At the r2SCAN meta-GGA level, intermetallic Ba$_{7}$Pt$_{3}$ (space group P6$_{3}$mc) shows a number of electrons per f.u. not assigned to any atom of 0.08.

According to r2SCAN meta-GGA, the scandium oxide ScO (space group P6$_{3}$/m) has a number of electrons per f.u. not assigned to any atom of 0.03.